At the PBEsol ΔSCF on r2SCAN geometries level, an added Si atom (bonded to 1 C at 1.99 Å, 2 Al at 2.72 to 2.73 Å and 1 Hf at 3.22 Å; in the electrode's outer plane) at Si on Ti's site (in the electrode's outer plane) in a stack of Ti3AlC(001)/monoclinic HfO2(001)/Ti3AlC(001) (remark: atoms' shifts narrowly missed their lab check; one small model of the interface; atoms move off their sites; the stack's own moments are left out; the oxide's binding energies are probably too high) shows a Fermi-level-referenced Si 2p binding energy (calibrated with one measured line) of 100.05 eV.